DFT results

Task: estimate the r²SCAN result for Ni substituting for Fe (12-fold site) in Fe5GaP (space group P4/mmm) (1 in 20).
Answer: mean density of states in a window of roughly ±0.4 eV centred on EF 0.588 states/eV per atom, spin polarization around the Fermi energy -19.04 %, net magnetic moment of the simulation cell (spin only) 45.6 Bohr magnetons and maximum local spin moment 2.695 Bohr magnetons

Task: estimate the GGA-PBEsol result for trigonal In₂Se (space group P3̄m1, No. 164).
Answer: mean density of states in a window of roughly ±0.2 eV centred on EF 0.310 states/eV per atom and mean Fermi velocity ⟨vF⟩ 9.137 10⁵ m/s

Task: estimate the GGA-PBEsol result for tetragonal ordered Ta₂Ge₀.₅Si₀.₅ (space group P4/mcc, No. 124).
Answer: volume per atom 16.2 Å3/atom

Task: estimate the r2SCAN+rVV10 result for a neutral missing Fe atom in A-site-ordered perovskite YFe₄Cu₃O₁₂ (supercell size: 40 atoms, reference: pure elements).
Answer: defect formation enthalpy ΔHf 4.91 eV

Q: What does HISS give for the (1 0 0) facet of tetragonal SrCuPtGe₂ (space group I4̄m2, No. 119) (10.7 Å thick film)?
A: The calculated band gap Eg is 0.00 eV.

Q: What does GGA-PBEsol give for the (1 1 0) facet of tetragonal MgHfZrPd (space group P4mm, No. 99) (11.5 Å thick film)?
A: The mean density of states in a window of roughly ±0.2 eV centred on EF is 0.800 states/eV per atom.

Q: What does SCAN give for Cs incorporated on the K sublattice in cubic ordered K₀.₅Na₀.₅TaO₃ (space group Fm3̄m, No. 225) (1 of 4 replaced) (remark: doubtful: it includes the strain energy of another functional's geometry)?
A: The substitutional energy is 1.81 eV.

Task: estimate the PET-OMat-S+D3(BJ) (machine-learned potential) result for HgSe (space group Pnma).
Answer: E_f -0.13 eV atom⁻¹
As measured, HgSe (F-43m) has a formation enthalpy of -59.5 kJ/mol (298 K).

Task: estimate the LDA (VWN) result for monoclinic Lu₄Te₃S₂O₂ (space group C2, No. 5).
Answer: calculated band gap Eg 1.03 eV

Q: What does DFT-LDA give for the (112̄0) facet of rhombohedral Ba₄N₂HBr (space group R3̄m, No. 166) (10.0 Å thick film)?
A: The VBM depth below vacuum is 1.80 eV.

Q: What does r²SCAN give for the (001) surface of ScTiSi (space group P4/nmm) (14.3 Å film)?
A: The surface energy per unit area is 1.06 J/m^2.

Q: What does HSE give for Zn substituting for Nb (7-fold site) in Nb5Se4 (space group I4/m) (1 in 15)?
A: The substitutional energy is 1.39 eV.

Task: estimate the optPBE-vdW result for monoclinic Y₅Ir₂O₁₂ (space group C2/m, No. 12).
Answer: calculated band gap Eg 0.00 eV

Task: estimate the BEEF-vdW result for Ni incorporated on the Nb sublattice in lithium niobite (LiNbO₂) (1 of 8 replaced).
Answer: substitutional energy 4.40 eV

Task: estimate the r²SCAN result for the (001) surface of RbAgS3 (space group C2/c) (3.5 Å film).
Answer: VBM depth below vacuum 5.05 eV

Task: estimate the r²SCAN result for rhombohedral LuGaO₃ (space group R3̄c, No. 167).
Answer: direction-averaged hole mass mh (harmonic mean) 1.430 m0